Calculated properties

Formula & Symmetry & Case & Functional & Remark & Result \\
\hline
hexagonal La2O3 & P-3m1 & F on O's site next to Hf on La's site, charge -1, spin 1/2, on the O site with 6 La at a mean 2.73 Å, about C1 symmetry, nucleus: La with 7 O at 2.39 to 2.99 Å, 3.75 Å from the atom with the most spin & HSE06 hybrid DFT & the cell is far too small for this state & net spin within the atom's Voronoi cell 0.115 electrons; s-orbital spin population in the atom's PAW sphere 0.001 electrons; site-projected net spin of p character (PAW sphere) 0.005 electrons; atomic d spin population ρ$_{d}$ (PAW sphere) 0.043 electrons; f-orbital spin population in the atom's PAW sphere 0.010 electrons \\
O dangling bond (backed by one Si) with added CH3 near the interface of SiO2 on Si(001) (model 2) & - & d$_{int}$ = 3.8 Å (in a-SiO$_{2}$, from interface #2) & HSE06 hybrid DFT & one site in one model; its depth differs with its charge; the site was built around H, so may be tight; a lower structure may be missing; not checked against measurements & CH$_{3}$ dissociation energy to the free CH$_{3}$ radical, Fermi level at the valence-band edge of silicon 3.05 eV; passivation energy relative to a free CH$_{3}$ radical (positive for binding), mid-gap Fermi level in Si 2.49 eV; binding energy relative to an isolated CH$_{3}$ radical (positive if bound), E$_{F}$ at the Si conduction-band minimum 1.93 eV \\
diamond-cubic germanium & - & complex of the H interstitial and substitutional C ($\mathrm{H_{i}}$–$\mathrm{C_{Ge}}$), at the measured lattice, charge 0, spin 1/2, about C3v symmetry, nucleus: Ge with 4 Ge at 2.41 to 2.45 Å, 2.41 Å from the atom with the most spin, mean of 3 alike & HSE06 hybrid DFT & the isotropic part lacks core polarization & smallest-magnitude principal value of the ⁷³Ge hyperfine tensor 1.98 MHz; ⁷³Ge hyperfine principal value A$_{2}$ (ordered by magnitude) 3.82 MHz; largest-magnitude principal value of the ⁷³Ge hyperfine tensor 4.66 MHz \\
aqueous cleavage of the B-O bond of B(OH)F-OSi(OH)3 (a cluster model of borosilicate glass) by F⁻ with NH4⁺ & - & explicit solvation by 3 extra waters, 1 molar etchant in preassociated form, associative channel & r2SCAN-D4/SMD//B3LYP-D4 & this method missed its lab check; no saddle was found, so a constrained structure stands in for it & Gibbs free energy of TS3 (B-O bond cleavage) relative to the separated reactants at 25 °C 39.3 kJ/mol \\
the gas-phase protolysis MoO2(acac)2 + CH3CH(CH3)OH → MoO2(CH3CH(CH3)O)(acac) + Hacac & - & Hacac: acetylacetone (enol), acac: acetylacetonate & r2SCAN-D4//ωB97X-D3(BJ) & the same calculation in ωB97M-V missed its lab check on activation energies; the saddle lies below the separated products & enthalpic barrier at 298 K from infinitely separated reactants along the singlet reaction path -27.6 kJ/mol \\
ordered Hf$_{0.5}$Zr$_{0.5}$O$_{2}$ & Pc, no. 7 & complex of a vacancy on the O sublattice and Y incorporated on the Zr sublattice ($\mathrm{V_{O}}$–$\mathrm{Y_{Zr}}$), O site, CN = 1 Hf + 2 Zr, ⟨d⟩ = 2.11 Å, M = 1 μB (q = 0) and 0 μB (q = -1), metastable geometry for q = -1 & HSE06 hybrid DFT & the pair isn't bound at some charges; the host also self-traps holes; such energies were too low in their lab check & vertical PL energy, valence band hole captured by the defect at q = -1 3.52 eV; Franck-Condon photoionization energy for hole release from charge 0 5.30 eV \\
added oxygen atom in amorphous Zr$_{41}$Si$_{11}$N$_{48}$ & - & single cell, highest saddle point on the lowest-barrier percolation path, Zr neighbors at 2.01, 2.04 and 2.14 Å, no ZPE correction & r2SCAN meta-GGA & not checked against measurements; for H in metallic glasses such barriers are mostly above the measured ones; a learned potential made the glass & E$_{a}$,perm (per atom, vs. triplet O$_{2}$ gas) -2.40 eV \\
chlorine at the site of an oxygen dangling bond backed by one Al near the a-Al$_{2}$O$_{3}$/ML MoS$_{2}$ interface & - & d$_{int}$ = 0.3 Å (in a-Al$_{2}$O$_{3}$, from interface #2) & HISS & one site in one model; includes a wider rearrangement of the stack; not checked against measurements & passivation reaction energy (negative if exothermic) exchanging atoms with Cl2 molecules and O2 molecules (Fermi level at mid-gap of monolayer MoS2) -0.03 eV \\
zircon (ZrSiO$_{4}$) & - & complex of the H interstitial and a vacancy on the O sublattice ($\mathrm{H_{i}}$–$\mathrm{V_{O}}$), charge +1, atom: O with 1 Si at 1.63 Å and 2 Zr at 2.04 to 2.29 Å, 4.2 Å from the defect & PBEsol ΔSCF on r2SCAN geometries & such values missed their lab check; the H fills the vacancy & E$_{B}$(O 1s) − E$_{B}$(O 1s, perfect crystal) 0.57 eV \\
cubic ZnS (F-43m) with Ga on 1.56% of the Zn sites (4.0×10²⁰ cm⁻³) & - & periodic array of neutral dopants, at the undoped r2SCAN lattice, no spin-orbit coupling & LAK on r2SCAN geometries & not checked against measurements; the conduction band edge is ill-defined & dopant-induced energy shift of the lowest level arising from conduction-band-edge splitting in the majority-spin channel -0.648 eV; spectral weight of the lowest level arising from conduction-band-edge splitting in the majority-spin channel 20 %; doping-induced shift of the second-lowest sublevel of the split conduction band edge (majority spin) 0.107 eV; majority-spin spectral weight of the second-lowest level of the split bottom of the conduction band 79 % \\
single gas-phase pair of neutral Ta and Pb atoms & - & zero of energy at infinitely separated atoms, lowest electronic state obtained & scalar-relativistic MP2 & not checked against measurements & energy relative to the separated atoms at R = 1 Å 341.4 eV; energy relative to the separated atoms at R = 1.1 Å 218.8 eV \\
amorphous In-Ga-Zn oxide (In:Ga:Zn = 5:1:6) & - & O atom (bonded to 2 In and 2 Zn; 3.25 Å from the defect) at an O vacancy (charge +2; the missing O was bonded to 4 Zn; nearest metals Zn at 2.0 Å, Zn at 2.1 Å, Zn at 2.1 Å, Zn at 2.3 Å and Ga at 3.3 Å) & HSE06 on r2SCAN geometries & such values missed their lab check; a learned potential made the glass & nuclear quadrupole coupling constant C_Q of ¹⁷O 1.14 MHz \\
bulk solid Mn(C$_{11}$H$_{12}$N)(CO)$_{3}$ & - & molecular crystal, space group P$\bar{1}$, Z = 2 in the primitive cell & PBE0-D4//rev-vdW-DF2 & the same calculation in rev-vdW-DF2 missed its lab check on differences between like compounds & electronic sublimation energy (no vibrational corrections) 100.9 kJ/mol; heat of sublimation at 298 K 95.8 kJ/mol; van der Waals (D4) contribution to the static-lattice sublimation energy 107.5 kJ/mol \\
CH$_{3}$CNCH$_{3}$(ads) on Ni$_{2}$Al$_{3}$(10$\bar{1}$1) with Al termination & - & - & rev-vdW-DF2 & this method missed its lab check & formation energy w.r.t. CH$_{4}$(g) + NH$_{3}$(g) + H$_{2}$(g) 1.62 eV \\
monoclinic zirconia & - & Os incorporated on the Zr sublattice ($\mathrm{Os_{Zr}}$), charge -1, spin 1/2, about C1 symmetry, nucleus: O with 3 Zr at 2.14 to 2.28 Å and 1 Os at 2.16 Å, 2.16 Å from the atom with the most spin & r2SCAN on HSE06 geometries & in a test radical the isotropic part was over 25% off the all-electron value & isotropic hyperfine interaction with the oxygen-17 nucleus -11.6 MHz; anisotropic ¹⁷O hyperfine coupling constant b (A∥ = a + 2b) -4.24 MHz \\
RuCp2 adsorbed on bare tetragonal W2N(001), of the β-Mo2N type & - & coverage 0.68 × 10¹⁴ cm⁻², molecular state & r2SCAN+rVV10 & partly dissociated, with a bond stretched by over 18%; the surface is metastable, as it has a lower form & min. d(Ru–W), adsorbate Ru to surface W 2.47 angstrom; min. d(C–W), adsorbate C to surface W 2.21 angstrom; min. d(Ru–N), adsorbate Ru to surface N 2.13 angstrom; min. d(H–W), adsorbate H to surface W 2.06 angstrom; largest Ru-C bond length change upon adsorption 1.906 angstrom; largest-magnitude change in C-C bond length on adsorption (signed) 0.119 angstrom \\